Q: What does r2SCAN meta-GGA give for Rb4Y3PuO8 (R-3m)?
A: The calculated electronic band gap is 0.68 eV.

Q: What does r2SCAN meta-GGA give for GaY₄GeN (Cmcm, No. 63)?
A: The imaginary part of the interband dielectric function at 3 eV is 9.0 and the imaginary part of the interband dielectric function at 5 eV is 7.8.

Task: estimate the r2SCAN meta-GGA result for Y₆Ca₂BaO₁₂ (P6̄, No. 174).
Answer: atomic volume 14.5 A^3/atom

Q: What does HSE06 hybrid DFT give for CdLi₂Cs₂Cl₆ (C2/m, No. 12)?
A: The calculated electronic band gap is 5.27 eV.

Q: What does HSE06 hybrid DFT give for KCsAs₂P (Fmmm, No. 69)?
A: The calculated electronic band gap is 0.94 eV.

Task: estimate the r2SCAN meta-GGA result for TaAcON₂ (P1, No. 1).
Answer: formation energy -2.24 eV/atom

Task: estimate the r2SCAN meta-GGA result for ZrHfSc₂ (R3m, No. 160).
Answer: Zr NQCC (absolute value) 19.3 MHz and highest nuclear quadrupole resonance frequency of zirconium 5.78 MHz

Q: What does r2SCAN meta-GGA give for V₇Ta₆ (R3̄m, No. 166)?
A: The formation energy is -0.09 eV/atom.

Q: What does r²SCAN+rVV10 give for ZnCaRb₂As₂ (Ibam, No. 72)?
A: The electron effective mass along the c axis is 0.18 mₑ, the electron effective mass along a is 0.21 mₑ and the electron effective mass along [010] is 0.22 mₑ.

Q: What does r²SCAN+rVV10 give for YSbSe (I4/mmm)?
A: The second-order elastic constant C11 is 144 GPa, the second-order elastic constant C12 is 71.0 GPa, the second-order elastic constant C13 is 26.9 GPa, the second-order elastic constant C33 is 148 GPa, the second-order elastic constant C44 is 33.0 GPa and the second-order elastic constant C66 is 68.4 GPa.

Q: What does r²SCAN+rVV10 shifted to the HSE06 gap give for YAgKCl₅ (C2/c, No. 15)?
A: The photon energy hν at the 1 per micron onset of direct absorption is 5.20 eV, the calculated absorption onset energy minus bandgap is 0.20 eV, the photon energy hν at the 10 per micron onset of direct absorption is 5.58 eV, the α_direct at λ = 589 nm is 0.00 per μm and the ideal solar cell efficiency η (thickness L = 0.5 μm, direct absorption) is 0.0 %.

Q: What does r²SCAN shifted to the HSE06 gap give for W₂AgLaO₈ (C2/m, No. 12)?
A: The n_b(589 nm) is 2.13, the n(589 nm) at 26° from c is 2.14 and the n(589 nm) at 13° from the a axis is 2.19.

Task: estimate the r²SCAN+rVV10 result for Bi₂KCs₃O₅ (Cm, No. 8).
Answer: hole mass along an axis tilted 11° from [101̄] 5.7 mₑ, hole effective mass along [010] 8.2 mₑ and m_h at 25° to the (001) plane normal 10 mₑ

Task: estimate the r²SCAN+rVV10 result for Ta2PtTe6 (C2/m).
Answer: main component V_zz of the EFG tensor at Ta 13.4 ×10²¹ V/m², EFG asymmetry parameter η at the Ta site 0.94, Ta NQCC (absolute value) 1028 MHz and highest nuclear quadrupole resonance frequency of tantalum 199 MHz

Q: What does r2SCAN meta-GGA give for AlGaAu₂Sr (P4/nmm, No. 129)?
A: The Fermi-level DOS including spin-orbit effects is 0.42 per eV per atom.

Task: estimate the r2SCAN meta-GGA result for Cr₂NdRbO₈ (P3̄m1, No. 164) (remark: 4f levels left out).
Answer: energy above the hull (EAH) 8 meV/atom and density 3.30 g/cm^3

Task: estimate the r²SCAN+U+rVV10 result for Mn₂HgRb₃Br₉ (P3̄m1, No. 164).
Answer: avg. spin mag. moment per Mn (own + induced) 5 μ_B

Task: estimate the r2SCAN meta-GGA result for Ga₂SrSiO₆ (C2/c, No. 15).
Answer: rate of change of the band gap with pressure 18.3 meV/GPa, calculated band gap volume deformation potential -1.28 eV, calculated volume deformation potential of the minimum direct band gap -1.64 eV and bulk modulus B 70.3 GPa

Task: estimate the r²SCAN+rVV10 result for BiGaSr₂P (P2₁/m, No. 11).
Answer: imaginary part of the interband dielectric function at 0.5 eV 8.0, imaginary part of the interband dielectric function at 0.75 eV 2.4, imaginary part of the interband dielectric function at 1 eV 4.9, imaginary part of the interband dielectric function at 1.25 eV 6.2, imaginary part of the interband dielectric function at 1.5 eV 6.5 and imaginary part of the interband dielectric function at 2 eV 7.7

Task: estimate the r²SCAN+rVV10 result for NpNaBr₄ (Imma, No. 74).
Answer: minimum neptunium–bromine bond distance d_min 2.85 angstrom and minimum sodium–bromine bond distance d_min 2.89 angstrom

Q: What does r²SCAN+rVV10 give for IrIn3F (Cmmm)?
A: The atomic volume is 26.4 A^3/atom.

Q: What does r²SCAN shifted to the HSE06 gap give for NaSrNb2O6F (I-4m2)?
A: The photon energy hν at the 1 per micron onset of direct absorption is 4.19 eV, the calculated absorption onset energy minus bandgap is 0.82 eV, the photon energy hν at the 10 per micron onset of direct absorption is 4.38 eV, the α_direct at λ = 589 nm is 0.00 per μm and the ideal solar cell efficiency η (thickness L = 0.5 μm, direct absorption) is 0.0 %.

Q: What does r2SCAN meta-GGA give for MoCa₂N₃ (P1̄, No. 2)?
A: The modulus of rigidity is 42.4 GPa, the Young's modulus is 111 GPa, the Poisson's ratio is 0.31, the density is 4.01 g/cm^3, the bulk modulus B is 96.1 GPa and the A^U is 0.91.

Q: What does r2SCAN meta-GGA give for Rh₂FeSc (P4/mmm, No. 123)?
A: The imaginary part of the interband dielectric function at 0.5 eV is 53, the imaginary part of the interband dielectric function at 0.75 eV is 34, the imaginary part of the interband dielectric function at 1 eV is 33, the imaginary part of the interband dielectric function at 1.25 eV is 40, the imaginary part of the interband dielectric function at 1.5 eV is 35 and the imaginary part of the interband dielectric function at 2 eV is 26.